crystal & case & theory & remark & activation barrier from the adsorbed reactant [eV] & energy of the transition state relative to the gas-phase reactant [eV] \\
\hline
reaction IrCp(CO)2* → IrCp(CO)* + CO* on Ir(111) precovered with 7.4 O per nm² & lateral cell area: 1.61 nm² & rev-vdW-DF2 & this method missed its lab check on clean surfaces' barriers & 0.06 & -2.27 \\